First-principles data

When monoclinic KO3Cl [P21/m] (+2.25% shear strain between [100] and [010]) is calculated with GGA-PBEsol, the lowest optical phonon frequency at Γ (imaginary shown as negative) is 51.62 cm-1, the average high-frequency dielectric constant is 2.313 and the long-wavelength refractive index n_∞ averaged over polarisation directions is 1.521. Experiment gives unstrained KO3Cl (monoclinic, P21/m) a refractive index of 1.409 (at 589 nm, lower of two listed indices). We ran GGA-PBEsol on rock-salt tin telluride [Fm-3m] ((0001)-plane biaxial strain: +2.25%) and found that its lowest optical phonon frequency at Γ (imaginary shown as negative) is -26.80 cm-1.